Simulation summary

When WRh2Pd (Pmmn) is calculated with r2SCAN, the unscreened Drude plasma frequency ħω_p is 3.76 eV, the unscreened plasma energy (minimum over polarisation directions) is 3.11 eV, the position of the lowest plasmon resonance is 9.89 eV, the total solar absorptance of an opaque surface is 37 %, the VLT (10 nm film) is 9 % and the width of the hyperbolic region is 0.00 eV.

We ran r2SCAN on MgNiRh2N (P4/mmm) and found that its unscreened Drude plasma frequency ħω_p is 3.81 eV, its unscreened plasma energy (minimum over polarisation directions) is 3.71 eV, its position of the lowest plasmon resonance is 13.28 eV, its localized surface plasmon resonance quality factor −ε_1/ε_2 at 633 nm is 0.54, its total solar absorptance of an opaque surface is 39 % and its VLT (10 nm film) is 35 %.

We ran r2SCAN on Ti6GeN (No. 166) and found that its unscreened Drude plasma frequency ħω_p is 2.49 eV, its unscreened plasma energy (minimum over polarisation directions) is 2.17 eV, its position of the lowest plasmon resonance is 17.17 eV, its total solar absorptance of an opaque surface is 44 %, its VLT (10 nm film) is 16 % and its width of the hyperbolic region is 0.00 eV.

When La2Ga3Al (Fmmm) is calculated with r2SCAN, the unscreened Drude plasma frequency ħω_p is 3.50 eV, the unscreened plasma energy (minimum over polarisation directions) is 2.96 eV, the position of the lowest plasmon resonance is 12.97 eV, the total solar absorptance of an opaque surface is 51 %, the VLT (10 nm film) is 29 % and the width of the hyperbolic region is 0.00 eV.

We ran r2SCAN on La3Zn4Sn2 (No. 12) and found that its unscreened Drude plasma frequency ħω_p is 2.08 eV, its unscreened plasma energy (minimum over polarisation directions) is 1.53 eV, its position of the lowest plasmon resonance is 12.50 eV, its total solar absorptance of an opaque surface is 49 %, its VLT (10 nm film) is 28 % and its width of the hyperbolic region is 0.00 eV.

When TiCuAl2 (No. 123) is calculated with r2SCAN, the unscreened Drude plasma frequency ħω_p is 4.71 eV, the unscreened plasma energy (minimum over polarisation directions) is 3.87 eV, the position of the lowest plasmon resonance is 16.95 eV, the total solar absorptance of an opaque surface is 42 %, the VLT (10 nm film) is 18 % and the width of the hyperbolic region is 0.00 eV.

We ran r2SCAN on MoIr5Ga4 (No. 123) and found that its unscreened Drude plasma frequency ħω_p is 5.32 eV, its unscreened plasma energy (minimum over polarisation directions) is 5.02 eV, its position of the lowest plasmon resonance is 22.58 eV, its localized surface plasmon resonance quality factor −ε_1/ε_2 at 633 nm is 0.05, its total solar absorptance of an opaque surface is 40 % and its VLT (10 nm film) is 26 %.

We ran r2SCAN on Sc2Ag3Sn3 (No. 47) and found that its unscreened Drude plasma frequency ħω_p is 4.07 eV, its unscreened plasma energy (minimum over polarisation directions) is 3.82 eV, its position of the lowest plasmon resonance is 12.72 eV, its localized surface plasmon resonance quality factor −ε_1/ε_2 at 633 nm is 0.27, its total solar absorptance of an opaque surface is 37 % and its VLT (10 nm film) is 21 %.

When TiFeRh2 (No. 123) is calculated with r2SCAN, the unscreened Drude plasma frequency ħω_p is 3.99 eV, the unscreened plasma energy (minimum over polarisation directions) is 3.30 eV, the position of the lowest plasmon resonance is 10.74 eV, the total solar absorptance of an opaque surface is 40 %, the VLT (10 nm film) is 13 % and the width of the hyperbolic region is 0.00 eV.

When RhSi2 (No. 64) is calculated with r2SCAN, the unscreened Drude plasma frequency ħω_p is 4.28 eV, the unscreened plasma energy (minimum over polarisation directions) is 2.11 eV, the position of the lowest plasmon resonance is 21.16 eV, the total solar absorptance of an opaque surface is 47 %, the VLT (10 nm film) is 37 % and the width of the hyperbolic region is 0.00 eV.

We ran r2SCAN on ZrPdPtIn (No. 216) and found that its unscreened Drude plasma frequency ħω_p is 4.60 eV, its position of the lowest plasmon resonance is 7.61 eV, its total solar absorptance of an opaque surface is 45 %, its VLT (10 nm film) is 36 % and its average interband dielectric loss factor ε″ over the 800–2500 nm band is 34.

When La3Y4S8 (C2/m) is calculated with r2SCAN, the unscreened Drude plasma frequency ħω_p is 3.89 eV, the position of the lowest plasmon resonance is 2.10 eV, the width of the transparency window above the plasmon is 0.00 eV, the localized surface plasmon resonance quality factor −ε_1/ε_2 at 633 nm is 0.42, the total solar absorptance of an opaque surface is 48 % and the VLT (10 nm film) is 82 %.

We ran r2SCAN on BaCu2Si (No. 63) and found that its unscreened Drude plasma frequency ħω_p is 4.07 eV, its unscreened plasma energy (minimum over polarisation directions) is 2.28 eV, its position of the lowest plasmon resonance is 10.58 eV, its total solar absorptance of an opaque surface is 48 %, its VLT (10 nm film) is 42 % and its width of the hyperbolic region is 0.00 eV.

When NiAu3 (No. 123) is calculated with r2SCAN, the unscreened Drude plasma frequency ħω_p is 3.52 eV, the unscreened plasma energy (minimum over polarisation directions) is 3.10 eV, the localized surface plasmon resonance quality factor −ε_1/ε_2 at 633 nm is 0.70, the total solar absorptance of an opaque surface is 29 %, the VLT (10 nm film) is 28 % and the width of the hyperbolic region is 0.00 eV.

When Ba5AuZn4 (P4/mmm) is calculated with r2SCAN, the unscreened Drude plasma frequency ħω_p is 4.27 eV, the unscreened plasma energy (minimum over polarisation directions) is 3.97 eV, the position of the lowest plasmon resonance is 8.56 eV, the localized surface plasmon resonance quality factor −ε_1/ε_2 at 633 nm is 0.23, the total solar absorptance of an opaque surface is 37 % and the VLT (10 nm film) is 37 %.

When ordered Zr0.5Ti0.5 (No. 51) is calculated with r2SCAN, the unscreened Drude plasma frequency ħω_p is 3.81 eV, the unscreened plasma energy (minimum over polarisation directions) is 3.75 eV, the position of the lowest plasmon resonance is 9.47 eV, the localized surface plasmon resonance quality factor −ε_1/ε_2 at 633 nm is 0.00, the total solar absorptance of an opaque surface is 38 % and the VLT (10 nm film) is 15 %.

We ran r2SCAN on Ca2Au2ZnIn3 (No. 8) and found that its unscreened Drude plasma frequency ħω_p is 4.65 eV, its unscreened plasma energy (minimum over polarisation directions) is 4.25 eV, its position of the lowest plasmon resonance is 11.56 eV, its localized surface plasmon resonance quality factor −ε_1/ε_2 at 633 nm is 0.15, its total solar absorptance of an opaque surface is 38 % and its VLT (10 nm film) is 21 %.

We ran r2SCAN on Y4GaN3 (No. 194) and found that its unscreened Drude plasma frequency ħω_p is 3.47 eV, its unscreened plasma energy (minimum over polarisation directions) is 0.90 eV, its position of the lowest plasmon resonance is 13.07 eV, its total solar absorptance of an opaque surface is 57 %, its VLT (10 nm film) is 57 % and its width of the hyperbolic region is 0.55 eV.

We ran r2SCAN on WIr3Ga2 (P4/mmm) and found that its unscreened Drude plasma frequency ħω_p is 5.77 eV, its unscreened plasma energy (minimum over polarisation directions) is 5.48 eV, its localized surface plasmon resonance quality factor −ε_1/ε_2 at 633 nm is 0.12, its total solar absorptance of an opaque surface is 40 %, its VLT (10 nm film) is 23 % and its width of the hyperbolic region is 0.00 eV.

When CaScPd (No. 129) is calculated with r2SCAN, the unscreened Drude plasma frequency ħω_p is 3.22 eV, the unscreened plasma energy (minimum over polarisation directions) is 2.71 eV, the position of the lowest plasmon resonance is 10.47 eV, the localized surface plasmon resonance quality factor −ε_1/ε_2 at 633 nm is 0.56, the total solar absorptance of an opaque surface is 46 % and the VLT (10 nm film) is 44 %.

We ran r2SCAN on Zr2Zn2Ga (No. 12) and found that its unscreened Drude plasma frequency ħω_p is 2.95 eV, its unscreened plasma energy (minimum over polarisation directions) is 2.49 eV, its position of the lowest plasmon resonance is 15.32 eV, its total solar absorptance of an opaque surface is 46 %, its VLT (10 nm film) is 28 % and its width of the hyperbolic region is 0.00 eV.

When SrRh2Sb (No. 166) is calculated with r2SCAN, the unscreened Drude plasma frequency ħω_p is 3.37 eV, the unscreened plasma energy (minimum over polarisation directions) is 0.91 eV, the position of the lowest plasmon resonance is 7.84 eV, the total solar absorptance of an opaque surface is 49 %, the VLT (10 nm film) is 40 % and the width of the hyperbolic region is 0.18 eV.

We ran r2SCAN on Ta6CoAl2 (P-62m) and found that its unscreened Drude plasma frequency ħω_p is 3.83 eV, its unscreened plasma energy (minimum over polarisation directions) is 2.00 eV, its position of the lowest plasmon resonance is 20.20 eV, its total solar absorptance of an opaque surface is 42 %, its VLT (10 nm film) is 19 % and its width of the hyperbolic region is 0.00 eV.

When SrAlGe3 (No. 107) is calculated with r2SCAN, the unscreened Drude plasma frequency ħω_p is 6.15 eV, the unscreened plasma energy (minimum over polarisation directions) is 1.52 eV, the position of the lowest plasmon resonance is 14.03 eV, the total solar absorptance of an opaque surface is 38 %, the VLT (10 nm film) is 21 % and the width of the hyperbolic region is 0.99 eV.